Calculated properties

optB86b-vdW predicts that monoclinic PtNi3Ge4 (space group Pm, No. 6) (+2.25% biaxial strain in (100), no Poisson relaxation) has a DOS within ~0.2 eV of E_F of 0.358 states/eV per atom.
r2SCAN meta-GGA predicts that orthorhombic CoNi3Ge2Si2 (space group Pmm2, No. 25) (under uniaxial strain of -2.4% in the [010] direction) has a d_max from Ni to its first coordination shell of 2.709 Å and an average lateral strain of 1.286 %.
DFT (PBEsol) gives trigonal In3PAsSb (space group P3m1, No. 156) (sheared by +3% between the [1-100] and [0001] axes) a nearest-neighbor distance averaged over all atoms of 2.627 Å, a shortest center-to-vertex distance in the In coordination polyhedron of 2.547 Å and a d_max from In to its first coordination shell of 2.824 Å.
PET-OMAD-S (machine-learned potential) gives trigonal MoRe (space group P3m1, No. 156) a lowest optical-branch frequency at the BZ center (negative for an imaginary mode) of 42.88 cm^-1.
DFT (PBEsol) predicts that cubic VFe2Be (space group Fm-3m, No. 225) (lattice parameters set to VFe2Al values) has a net spin moment of 0.23 μ_B/atom.
PBE+D3(BJ) gives WHfS2Se2 (space group P-6m2) a ρ of 7.900 g/cm³, a nearest-neighbor distance averaged over all atoms of 2.543 Å, a cell parameter a of 3.372 Å, a c-axis lattice parameter of 12.48 Å and a ⟨d⟩ from the Hf site to its 6 NNs of 2.626 Å.
rev-vdW-DF2 predicts that monoclinic Mo4Te7S (space group Cm, No. 8) has a cell parameter a of 28.59 Å, a length of lattice vector b of 3.486 Å, a c-axis lattice parameter of 6.032 Å, a ρ of 7.396 g/cm³, a nearest-neighbor distance averaged over all atoms of 2.651 Å and an angle between the a and c axes of the conventional cell of 102.1 degrees.
PBE+D3(BJ) gives trigonal V2Pt3SSe9 (space group P3m1, No. 156) (sheared by +1.5% between the [0001] and [1-100] axes) a DOS within ~0.4 eV of E_F of 0.476 states/eV per atom, a near-E_F spin polarization of 63.73 %, a maximum site-projected spin moment of 1.454 Bohr magnetons, an E(ε) − E(0) of 0.360 meV atom⁻¹ and a τ of 0.382 GPa.
WC gives antiperovskite Co3InN a net spin moment of 0.52 μ_B/atom.
vdW-DF-C09 predicts that orthorhombic KLaZr2O6 (space group Imm2, No. 44) has a m_e* of 1.01 mₑ.
MACE-MPA-0 (machine-learned potential) predicts that orthorhombic Ga2AlSb3 (space group Imm2, No. 44) (uniaxial strain ∥ [100]: +3%, transverse dimensions constant) has a lowest optical-branch frequency at the BZ center (negative for an imaginary mode) of 62.65 cm^-1.
MS2 predicts that trigonal WMoSe2Te2 (space group P3m1, No. 156) (under biaxial strain of -2% in the (0001) plane) has a calculated E_g (direct) of 1.318 eV.
revPBE gives rhombohedral AgFeC2O6 (space group R-3, No. 148) (remark: not the ground state) a net spin moment of 0.50 μ_B/atom.
DFT (PBEsol) gives tetragonal YScN2 (space group P4/mmm, No. 123) an elastic tensor component C44 of 140.9 GPa.
PBE+D3(BJ) gives hexagonal AlN (aluminium nitride) (space group P-6m2, No. 187) a ΔE relative to the ZB phase of 753.8 meV atom⁻¹.
DFT (PBE) gives monoclinic Ag4GeCS6 (space group Cm, No. 8) (remark: without LO-TO splitting) a highest Γ-point phonon frequency of 924 cm^-1.
PBE0@PBE gives monoclinic Mo4SSe7 (space group Pm, No. 6) (under uniaxial strain of +2% in the [100] direction) a calculated E_g (direct) of 2.393 eV.
DFT (PBE) predicts that monoclinic Y2TaNbO8 (space group C2, No. 5) (under biaxial strain of +2% in the (001) plane) has a calculated band gap of 3.70 eV.
PET-OMAD-S (machine-learned potential) gives rhombohedral ZnGeN2 (zinc germanium dinitride) (space group R3m, No. 160) (under biaxial strain of +1.6% in the (0001) plane) an E(ε) − E(0) of 6.159 meV atom⁻¹ and a ⟨σ_∥⟩ (tension positive) of 5.265 GPa.
rigid-ion Morse (force field) gives monoclinic SnGeSi2O8 (space group Pm, No. 6) (under biaxial strain of -2% in the (010) plane) an E(ε) − E(0) of 11.72 meV atom⁻¹ and a ⟨σ_∥⟩ (tension positive) of -10.23 GPa.
DFT (PBE) predicts that hexagonal ZrVZn (space group P-62c, No. 190) has a cell volume per atom of 17.4 Å3/atom.
SevenNet-0 (machine-learned potential) predicts that ScTaO4 (space group Cmc21) (+1.5% uniaxial strain along [010]) has a cell volume per atom of 13.1 Å3/atom.
DFT (PBE) gives rhombohedral InAlTe2 (space group R-3m, No. 166) (uniaxial strain ∥ [11-20]: +2.4%, transverse dimensions constant) a DOS within ~0.2 eV of E_F of 0.174 states/eV per atom, an average electron speed at the Fermi level of 6.786 10⁵ m/s, an E(ε) − E(0) of 3.152 meV atom⁻¹ and a uniaxial stress (tension positive) of 1.435 GPa.
r2SCAN meta-GGA gives orthorhombic Ta2Se5 (space group Cmmm, No. 65) a cell volume per atom of 28.4 Å3/atom.
DFT (PBEsol) predicts that AgPbAs (space group P42/mmc) has a cell parameter a of 4.884 Å, a c-axis lattice parameter of 6.872 Å, a ρ of 7.900 g/cm³ and a nearest-neighbor distance averaged over all atoms of 2.623 Å.
DFT (PBEsol) gives orthorhombic Cs2Ca2Cl5Br (space group Cmmm, No. 65) (remark: doubtful) a harmonic mean of the directional hole effective masses of 1.661 mₑ.
DFT (PBEsol) predicts that trigonal PbSiGe2 (space group P3m1, No. 156) has a ρ of 6.082 g/cm³, a nearest-neighbor distance averaged over all atoms of 2.505 Å, a cell parameter a of 4.160 Å, a c-axis lattice parameter of 13.87 Å and a ⟨d⟩ from the Pb site to its 4 NNs of 2.646 Å.
r2SCAN meta-GGA gives a 2D form of PbCl2 (plumbous chloride) an IP of 7.60 eV.
TPSS gives hexagonal CaZnGeSb2 (space group P-6m2, No. 187) (remark: doubtful: it includes the strain energy of another functional's geometry) a formation enthalpy of -0.25 eV/atom.
DFT (PBEsol) gives hexagonal cadmium monosulfide (under uniaxial strain of -1.2% in the [0001] direction) an E(ε) − E(0) of 0.721 meV atom⁻¹ and a uniaxial stress (tension positive) of -0.770 GPa.
r2SCAN+D3(BJ) gives monoclinic Se3Cl2 (space group P2_1/c, No. 14) an average distance from the Se site to its first coordination shell of 2.711 Å.
DFT (PBEsol) gives a 2D form of Tl2O (dithallium oxide) an IP of 4.86 eV.